Calculated properties

| Compound | Symmetry | Method | Remark | Formation energy per atom [eV atom⁻¹] |
|---|---|---|---|---|
| Ni2Pt2Al5Si3 | Fmm2, no. 42 | PBEsol | - | -0.66 |
| Ag2SiSSe2 | Cmc21, no. 36 | PET-OMAD-S (machine-learned potential) | - | -0.28 |
| BaAs3 | P21/c, no. 14 | SevenNet-0 (machine-learned potential) | - | -0.63 |
| Li2SrAg2P2 | R-3m | PBEsol | - | -0.66 |
| Ta4GaTe2Se2S4 | Imm2 | HSE06 | - | -0.93 |
| Pt6In8Si | R-3, no. 148 | PBEsol | - | -0.48 |
| La8SbPTe6 | C2/m, no. 12 | rMS-RPBEl | doubtful: it includes the strain energy of another functional's geometry | -1.61 |
| Pb6S2SeTe3 | C2/m, no. 12 | r2SCAN | - | -0.58 |